When a Zr dopant on an Y site in Y2Rh3PdGa4 in C222 (1-in-6 replacement) is calculated with hybrid DFT (HSE06) (remark: doubtful: it includes the strain energy of another functional's geometry), the substitution energy is 1.13 eV.

When Nb8Fe in Fmmm is calculated with DFT (PBEsol), the bulk modulus is 192 GPa.

When V3C in Pnma is calculated with DFT (r2SCAN), the density of states N(E) averaged over approximately EF ± 0.4 eV is 0.754 states/eV per atom.

When AgCoF4 in Cmmm is calculated with PBEsol+U (remark: not the ground state; doubtful), the electron effective mass is 3.43 m0.

We ran hybrid DFT (HSE06) on the (100) face of BaHfWN4 in P21/m (10.8 Å thick film) and found that its electron affinity χ is 2.98 eV.

When a neutral vacancy on the Ru sublattice in WRuCo2 in P4/mmm (32-atom cell, chemical potentials of the pure elements) is calculated with DFT (r2SCAN), the formation energy E_f is 2.39 eV.

We ran GW (G0W0@r²SCAN) on a neutral Cd-on-Al antisite defect in sodalite-type Cd4Al6O12S (46-atom simulation cell) and found that its calculated widest band gap in the vicinity of the Fermi level is 2.361 eV.

When the (11-20) face of CrWN2 in R3m (8.5 Å thick film) is calculated with vdW-DF-cx (remark: not the ground state), the calculated electronic band gap is 0.00 eV.

When Ca3InO in Pm-3m is calculated with SevenNet-0 (machine-learned potential), the volume per atom is 23.1 Å³/atom.

We ran SCAN+rVV10 on a neutral N vacancy in Ca9Bi3N2 in P-3m1 (28-atom cell, from the pure elements) (remark: doubtful: it includes the strain energy of another functional's geometry) and found that its formation energy E_f is 4.26 eV.

We ran PBEsol+DMFT on CrNbCN in R3m and found that its largest long-lived d-shell local moment in the paramagnetic state is 1.650 Bohr magnetons and its highest instantaneous on-site magnetic moment of the d electrons is 2.406 Bohr magnetons.

When a Ge dopant on a Sn site in L12 Ni3Sn (1-in-8 replacement) is calculated with rSCAN, the density of states N(E) averaged over approximately EF ± 0.4 eV is 0.777 states/eV per atom.

When W4AlSe8 in F-43m is calculated with hybrid DFT (HSE06) (remark: doubtful: this method may have relaxed the cell to another structure than the given one), the density of states N(E) averaged over approximately EF ± 0.4 eV is 0.276 states/eV per atom.

When HfCoGe2 in P4/nmm is calculated with r²SCAN+rVV10, the volume per atom is 15.4 Å³/atom.

When the (110) surface of Pt in I4/mmm (11.9 Å film) is calculated with DFT (PBEsol), the surface energy per unit area is 1.71 J/m2. In experiments on Pt (Fm-3m), the mean surface energy is 2.28 J/m² (solid at melting point).

When the (10-10) surface of VIrGa in P-62m (18.6 Å film) is calculated with DFT (PBEsol), the surface energy per unit area is 2.62 J/m2.

We ran PBEsol+U on the (100) face of PrCu2Ge2 in I4/mmm (4.1 Å thick film) and found that its density of states N(E) averaged over approximately EF ± 0.2 eV is 0.342 states/eV per atom, its spin polarisation near the Fermi level is 4.45 % and its maximum local spin moment is 2.013 Bohr magnetons.

We ran PET-OMat-S (machine-learned potential) on HfZrCoNi in Amm2 and found that its wavenumber of the lowest-lying optical phonon at the Brillouin zone centre (negative if imaginary) is 108.5 cm⁻¹.

When MgZn3S3Te in Pm is calculated with hybrid DFT (HSE06) (remark: doubtful: it includes the strain energy of another functional's geometry), the ΔEf is -0.97 eV per atom.

When a Ni dopant on a Ru site (next to 8 Ru and 4 Ti) in TiTaRu6 in P4/mmm (1-in-24 replacement) is calculated with DFT (r2SCAN), the lattice parameter a is 3.838 angstrom, the lattice parameter c is 7.722 angstrom, the mean dopant–neighbour distance over the 12 closest atoms is 2.683 angstrom and the volume change per atom is -0.596 %.

We ran DFT (PBEsol) on the (110) surface of PdCrO4 in I41md (8.9 Å film) and found that its density of states N(E) averaged over approximately EF ± 0.2 eV is 0.326 states/eV per atom, its spin polarisation near the Fermi level is 37.85 % and its maximum local spin moment is 1.473 Bohr magnetons.

When a Cd dopant on a Ga site (site 2 of 2) in In2Ga3AlAs6 in P-4m2 (1-in-6 replacement) is calculated with DFT (r2SCAN), the lattice parameter a is 4.116 angstrom, the lattice parameter c is 17.71 angstrom, the mean dopant–neighbour distance over the 4 closest atoms is 2.611 angstrom and the volume change per atom is 1.639 %.

We ran hybrid DFT (HSE06) on the (100) face of TiCoNi2Si2 in P21/m (11.4 Å thick film) and found that its calculated electronic band gap is 0.00 eV.

We ran PET-MAD-S 1.6 (machine-learned potential) on Nb3Ru4Cu in I4/mmm (remark: without LO-TO splitting) and found that its highest Γ-point phonon frequency is 257 cm⁻¹.

We ran TASK on HfZrS4 in C2/c and found that its strong-absorption edge at α = 10 × 10⁴ cm⁻¹ is 2.676 eV, its optical reflectivity at a wavelength of 589 nm is 24.68 %, its index of refraction n for 589 nm light is 2.974, its extinction coefficient at 589 nm is 0.000, its index of refraction n for 193 nm light is 2.438 and its extinction coefficient at 193 nm is 1.672.

When a neutral vacancy on the Al sublattice (site 6 of 6) in Al3NP2 in P3m1 (48-atom cell, chemical potentials of the pure elements) is calculated with DFT (PBEsol), the formation energy E_f is 5.27 eV.

We ran hybrid DFT (HSE06) on a Hf dopant on a Ti site (site 1 of 2) in Ti4AlSiC2 in P-6m2 (1-in-16 replacement) and found that its substitution energy is 0.35 eV.

When a Na dopant on a Ca site in CaSnO3 in R-3 (1-in-8 replacement) is calculated with DFT (r2SCAN), the substitution energy is 5.37 eV.

We ran DFT (r2SCAN) on a neutral Ge-on-Te antisite defect in a sheet of GeTe (in the tellurium-rich limit, using a cell of 32 atoms) and found that its formation energy E_f is 1.55 eV.

When N substituting for O in K2RuO2F4 in C2/m (1 in 8) is calculated with DFT-LDA, the total spin moment per cell is 1 Bohr magnetons and the maximum local spin moment is 0.496 Bohr magnetons.

When a Ge dopant on a Fe site in Cs4Fe2O5 in C2/c (1-in-8 replacement) is calculated with r²SCAN+rVV10 (remark: not the ground state), the total spin moment per cell is 34 Bohr magnetons and the maximum local spin moment is 3.729 Bohr magnetons.

We ran DFT (r2SCAN) on a Mg dopant on an Y site in YHOS in P21/m (1-in-8 replacement) and found that its substitution energy is 4.63 eV.